| Compound | Symmetry | System | Functional | Remark | Result |
|---|---|---|---|---|---|
| H-covered Si(001)-2×1 | - | band of the bend of H bonded to two Si (the lower in wavenumber of 2 such; one mode per cell) at the reacting site after the step H* + H* → H2(g) (with both atoms from the first of two neighbouring top atoms that aren't dimerised (SiH-H and SiH-H); each site atom also has an outer H), 2.4 nm² cell | r2SCAN+rVV10 | the product may have lower forms | ν̃_harm 576 cm⁻¹; harmonic vibrational frequency upon H-to-D isotopic substitution 408 cm⁻¹ |
| wurtzite GaN | #186 | F_{N}–B_{Ga} complex, charge 0, C3v symmetry, local vibrational mode: the highest of 5 | RPBE at r2SCAN's lattice | - | ν_harm 889 cm⁻¹ |
| OH-terminated amorphous SiO2 (4.1 OH nm⁻²) | - | band of the O-H stretch of hydrogen-bonded OH bonded to Si (the lower in wavenumber of 2 such; one mode per cell), 1.5 nm² cell | r2SCAN+rVV10 | such values missed their lab check in r2SCAN+rVV10; one small patch, and a learned potential made the glass | ν̃_harm 3443 cm⁻¹; harmonic vibrational frequency upon H-to-D isotopic substitution 2510 cm⁻¹ |
| α-Al2O3 | - | H_{i}–Ge_{Al} complex, charge -1, C3 symmetry, local vibrational mode: the 2nd highest of 2, a bend or wag of H across its bonds to Ge and Al, 2-fold degenerate | RPBE at r2SCAN's lattice | - | ν_harm 1151 cm⁻¹ |
| beta-Si3N4 | #176 | Ti_{Si}–Si_{N} complex, charge +3, Cs symmetry, local vibrational mode: the 2nd highest of 4, mostly of atoms other than the defect's Si, in a phonon gap | HSE06 at r2SCAN's lattice | its lab check passed, but had no case like this | ν_harm 829 cm⁻¹ |
| hydroxylated m-HfO2(-111) surface (OH coverage: 2.3 nm⁻² terminal, 2.3 nm⁻² bridging) | - | band of the Hf-O stretch of OH bonded to Hf (mixed with the torsion of OH bonded to Hf; 3 modes per cell), 1.3 nm² cell | PBEsol | such values missed their lab check in r2SCAN+rVV10 | intensity-weighted ⟨ν̃_harm⟩ 512 cm⁻¹ |
| Ge(001)-(2×1) surface terminated with hydrogen except at the reaction site | - | band of the umbrella of GeH3 bonded to Ge (one mode per cell) at the reacting site before the step GeH3* → GeH* + H2(g) (at the two atoms of one dimer (Ge-GeH3 and Ge-H)), 2.6 nm² cell | rev-vdW-DF2 | - | ν̃_harm 736 cm⁻¹ |
| 4H-SiC | - | C_{i}–C_{Si} complex, 4H polytype, charge +2, Cs symmetry, local vibrational mode: the 4th highest of 5 | r2SCAN | may lie within the host's longitudinal optical band | ν_harm 1012 cm⁻¹; wavenumber ν̃ in the harmonic approximation with both defect C atoms labelled with C-13 instead of C-12 1001 cm⁻¹ |